Ru2As3P [Pm] by PET-MAD-S 1.6 (machine-learned potential) => heat of formation -0.49 eV atom⁻¹
r-TiAl2, under biaxial strain of +3% in the (001) plane, other dimensions fixed by r²SCAN => ⟨d_NN⟩ 2.764 Å, shortest Ti–X distance (X in the first shell) 2.769 Å, maximum first-shell bond length around titanium 3.052 Å
NaMgScI6 [P312] by GGA-PBEsol => ε_s 9.1
Sc4CSb2 [I4/mmm] by HSE => calculated band-gap energy 0.00 eV
Al2 Ga1 N5 Tl2 [#119] by mBJ => m_h* (harmonic average over directions) 0.310 m0
Nb3 S2 Se4 Te2 W1 [#6] by r2SCAN+rVV10 => heat of formation -0.83 eV atom⁻¹
B7N4P3 [I-4m2], +2% uniaxial strain along [100] by GGA-PBEsol (remark: doubtful) => m_h* (harmonic average over directions) 0.295 m0
CsPO2 [P3121] by HSE => effective mass of electrons 3.75 m0
Cu2 Ga1 Mn1 [#123] by GGA-PBEsol => net magnetization 0.00 μB per atom
Lu1 V2 [#191], constrained to the UV2 lattice by PBEsol+U => calculated band-gap energy 0.00 eV
As1 Se1 U1 [#129] by r²SCAN => heat of formation -1.35 eV atom⁻¹
C4H8N2O2Se [#2], uniaxially strained by -1.5% along [010] by rVV10 => average volume per atom 9.6 A^3/atom
Ge1 Hg3 O4 [#1] by r²SCAN => unit-cell parameter a 5.294 Å, length of lattice vector b 5.517 Å, c-axis length 5.726 Å, calculated density 8.444 g/cm^3, ⟨d_NN⟩ 1.892 Å
Pt1 Se6 Sn1 Ti1 [#149], under 8 GPa pressure by PBEsol+DMFT => maximum long-time d-shell magnetic moment in the paramagnetic phase 0.137 μ_B, largest instantaneous d-shell magnetic moment 1.442 μ_B, ratio of the quasiparticle effective mass to the band mass 1.118
HfFe2 [Fd-3m], spins up-up-down-down by GGA-PBEsol => DOS near E_F (about ±0.2 eV) 1.518 states/eV per atom, largest atomic spin magnetic moment 0.782 μ_B, relative energy ΔE (FM start = 0) 111.8 meV per Fe atom
Ba1 Co2 O5 Y1 [#123], NSP calculation by GGA-PBEsol => DOS near E_F (about ±0.2 eV) 1.020 states/eV per atom, energy relative to the ferromagnetically initialized state 45.89 meV per Co atom
As1 Hf1 Sb1 Ti1 [#186] by HSE12 => DOS near E_F (about ±0.4 eV) 0.313 states/eV per atom
Ag1 As2 La2 O1 [#12] by HSE => shortest La–X distance (X in the first shell) 2.369 Å, maximum first-shell bond length around lanthanum 2.489 Å
Pd1 S1 Sn1 [#29] by GW (G0W0 from r2SCAN) => calculated minimum direct band gap 0.733 eV
Mn1 O4 Zr1 [#14], under 3 GPa pressure by PBEsol+DMFT => maximum long-time d-shell magnetic moment in the paramagnetic phase 2.962 μ_B, largest instantaneous d-shell magnetic moment 3.160 μ_B
C12H9NOS2 [#14], under 2 GPa pressure by r2SCAN+D3(BJ) => maximum first-shell bond length around hydrogen 1.088 Å, relative volume change -10.90 %
Ga5 Ir1 Zr1 [#123] by TPSS => DOS near E_F (about ±0.2 eV) 0.382 states/eV per atom
V6Zn2N [P4/mmm] by r2SCAN-L => average volume per atom 12.5 A^3/atom
Ag1 Ni3 Sb1 Sn2 [#8], -1.5% (100) biaxial strain by GGA-PBEsol => DOS near E_F (about ±0.2 eV) 0.468 states/eV per atom, strain energy 3.974 meV atom⁻¹, mean in-plane stress (negative in compression) -2.426 GPa